According to PET-OMat-S (machine-learned potential), Nb5Ru (P4/mmm, No. 123) has a VRH shear modulus G of 43.74 GPa, a Young's modulus (Voigt–Reuss–Hill average) of 122.0 GPa, an elastic constant C11 of 278.9 GPa, an elastic constant C12 of 160.9 GPa, an elastic constant C13 of 140.6 GPa and an elastic constant C33 of 286.9 GPa.

At the r2SCAN meta-GGA level, Nb4Co3IrPb4 (P-43m) shows a VRH shear modulus G of 62.98 GPa, a Young's modulus (Voigt–Reuss–Hill average) of 166.9 GPa, a ΔH_mix relative to NbIrPb (F-43m) and NbCoPb (F-43m) of 13.84 meV atom⁻¹, a ν (Hill average) of 0.325, a polycrystalline P-wave velocity of 4.591 km/s and a transverse sound velocity v_t of the polycrystalline aggregate of 2.339 km/s.

According to PET-MAD-S 1.6 (machine-learned potential), Li2RaGeTe2Se2 (Fmm2, No. 42) has a VRH shear modulus G of 10.59 GPa, a Young's modulus (Voigt–Reuss–Hill average) of 28.22 GPa, a maximum phonon frequency at Γ (simulation cell) of 320.0 cm⁻¹, a ΔH_mix relative to Li2RaGeSe4 (I-42m) and Li2RaGeTe4 (I-42m) of 15.23 meV atom⁻¹, a ν (Hill average) of 0.332 and a polycrystalline P-wave velocity of 2.920 km/s.

According to MACE-MPA-0 (machine-learned potential), Pd2Au3In2 (C2/m) has a VRH shear modulus G of 19.35 GPa, a Young's modulus (Voigt–Reuss–Hill average) of 54.70 GPa, a ν (Hill average) of 0.413, a polycrystalline P-wave velocity of 3.119 km/s, a transverse sound velocity v_t of the polycrystalline aggregate of 1.198 km/s and a Debye temperature (elastic) of 153.8 K.

According to Stillinger-Weber (force field), Zn3SeTe2 (Cc, No. 9) has a VRH shear modulus G of 28.36 GPa, a Young's modulus (Voigt–Reuss–Hill average) of 74.87 GPa, a ν (Hill average) of 0.320, a polycrystalline P-wave velocity of 4.393 km/s, a transverse sound velocity v_t of the polycrystalline aggregate of 2.260 km/s and a Debye temperature (elastic) of 252.9 K.

According to PET-OMAD-S (machine-learned potential), Ba2ScPd4Sb3 (P-4m2) has a VRH shear modulus G of 24.06 GPa, a Young's modulus (Voigt–Reuss–Hill average) of 65.30 GPa, an elastic constant C11 of 116.6 GPa, an elastic constant C12 of 42.11 GPa, an elastic constant C13 of 65.58 GPa and an elastic constant C33 of 107.7 GPa.

According to PET-OMAD-S (machine-learned potential), BaPd2GaSb (P4/nmm, No. 129) has a VRH shear modulus G of 20.03 GPa, a Young's modulus (Voigt–Reuss–Hill average) of 55.35 GPa, an elastic constant C11 of 121.6 GPa, an elastic constant C12 of 42.09 GPa, an elastic constant C13 of 66.83 GPa and an elastic constant C33 of 108.2 GPa.

At the GGA-PBEsol level, Ca6SeTe2S3 (C2, No. 5) shows a VRH shear modulus G of 32.99 GPa, a Young's modulus (Voigt–Reuss–Hill average) of 81.29 GPa, a ΔH_mix relative to Ca6SeTe5 (C2/m) and Ca6SeS5 (C2/m) of 44.90 meV atom⁻¹, a ν (Hill average) of 0.232, a polycrystalline P-wave velocity of 5.130 km/s and a transverse sound velocity v_t of the polycrystalline aggregate of 3.030 km/s.

According to SevenNet-0 (machine-learned potential), Ba2GaAsP (Pmmn, No. 59) has a VRH shear modulus G of 13.00 GPa, a Young's modulus (Voigt–Reuss–Hill average) of 33.99 GPa, a ν (Hill average) of 0.308, a polycrystalline P-wave velocity of 3.126 km/s, a transverse sound velocity v_t of the polycrystalline aggregate of 1.647 km/s and a Debye temperature (elastic) of 174.1 K.

According to MACE-MPA-0 (machine-learned potential), TaNbCo2 (P21/m) has a VRH shear modulus G of 57.41 GPa, a Young's modulus (Voigt–Reuss–Hill average) of 158.1 GPa, a ν (Hill average) of 0.377, a polycrystalline P-wave velocity of 5.062 km/s, a transverse sound velocity v_t of the polycrystalline aggregate of 2.251 km/s and a Debye temperature (elastic) of 311.2 K.

At the PET-OMat-S (machine-learned potential) level, Cs4CrSe2S2 (C2, No. 5) shows a VRH shear modulus G of 5.40 GPa, a Young's modulus (Voigt–Reuss–Hill average) of 14.14 GPa, a maximum phonon frequency at Γ (simulation cell) of 389.2 cm⁻¹, a ΔH_mix relative to Cs4CrSe4 (I-42m) and Cs4CrS4 (I-42m) of -0.627 meV atom⁻¹, a ν (Hill average) of 0.311 and a polycrystalline P-wave velocity of 2.309 km/s.

According to PET-MAD-S 1.6 (machine-learned potential), VB3 (R-3m) has a VRH shear modulus G of 194.1 GPa, a Young's modulus (Voigt–Reuss–Hill average) of 460.9 GPa, an elastic constant C11 of 526.5 GPa, an elastic constant C12 of 98.59 GPa, an elastic constant C13 of 84.90 GPa and an elastic constant C33 of 627.3 GPa.

According to MACE-MPA-0 (machine-learned potential), MoRh2Cu (I4/mmm) has a VRH shear modulus G of 105.3 GPa, a Young's modulus (Voigt–Reuss–Hill average) of 276.1 GPa, an elastic constant C11 of 341.6 GPa, an elastic constant C12 of 207.7 GPa, an elastic constant C13 of 195.7 GPa and an elastic constant C33 of 306.8 GPa.

At the r2SCAN meta-GGA level, PdPt3Te7Se (P1, No. 1) (remark: doubtful: differences from other cells or methods may come from unequal k-meshes, smearings or other settings) shows a VRH shear modulus G of 30.31 GPa and a Young's modulus (Voigt–Reuss–Hill average) of 82.22 GPa.

According to MACE-MPA-0 (machine-learned potential), Co5GaBC (Imm2, No. 44) has a VRH shear modulus G of 84.42 GPa, a Young's modulus (Voigt–Reuss–Hill average) of 223.0 GPa, a maximum phonon frequency at Γ (simulation cell) of 568.3 cm⁻¹, a ΔH_mix relative to Co5GaB2 (Immm) and Co5GaC2 (Immm) of -17.12 meV atom⁻¹, a ν (Hill average) of 0.321 and a polycrystalline P-wave velocity of 6.183 km/s.

According to SevenNet-0 (machine-learned potential), Hf6GaP2 (P-62m, No. 189) has a VRH shear modulus G of 40.51 GPa, a Young's modulus (Voigt–Reuss–Hill average) of 110.7 GPa, an elastic constant C11 of 188.8 GPa, an elastic constant C12 of 120.3 GPa, an elastic constant C13 of 113.8 GPa and an elastic constant C33 of 172.3 GPa.